{"compound": "AlLaPtAu", "space_group": "R3m", "method": "PET-MAD-S 1.6 (machine-learned potential)", "remark": "without LO-TO splitting", "maximum zone-center phonon frequency (no LO-TO splitting) [cm^-1]": 276}